DFT results

crystal	space group	case	theory	remark	result
Ba4Ag3Mn2O4Se4	No. 72	-	PBEsol+DMFT at 600 K	with mostly assumed scattering	paramagnet's electronic thermal conductivity at 600 K by DMFT 1.3 W/(m K); paramagnet's power factor at 600 K by DMFT 5.4 μW/(cm K²)
GdCo3ZnB	P6/mmm	-	r²SCAN+DMFT at 600 K with a fixed double counting	with mostly assumed scattering	paramagnet's electronic thermal conductivity at 600 K by DMFT 31.8 W/(m K)
Mn3SnC	No. 221	j: 0.3, double counting: fixed, bands: r2scan, kelvin: 600	r²SCAN+DMFT at 600 K with J = 0.3 eV and a fixed double counting	with mostly assumed scattering	paramagnet's electronic thermal conductivity at 600 K by DMFT 11.0 W/(m K)
Nb2Mn3Ir	No. 194	-	r²SCAN+DMFT at 600 K with a fixed double counting	with mostly assumed scattering	paramagnet's electronic thermal conductivity at 600 K by DMFT 18.3 W/(m K)
TbFe2Al10	No. 63	-	r²SCAN+DMFT at 600 K with a fixed double counting	with mostly assumed scattering	paramagnet's electronic thermal conductivity at 600 K by DMFT 11.3 W/(m K)
ZrCoGa	P-62m	-	r²SCAN+DMFT at 600 K with a fixed double counting	with mostly assumed scattering	paramagnet's electronic thermal conductivity at 600 K by DMFT 17.8 W/(m K)
TaMnSi	No. 189	-	r²SCAN+DMFT at 600 K with a fixed double counting	with mostly assumed scattering	paramagnet's electronic thermal conductivity at 600 K by DMFT 10.3 W/(m K)
CrB2 (chromium diboride)	No. 166	double counting: fixed, bands: r2scan, kelvin: 600	r²SCAN+DMFT at 600 K with a fixed double counting	with mostly assumed scattering	paramagnet's electronic thermal conductivity at 600 K by DMFT 38.6 W/(m K)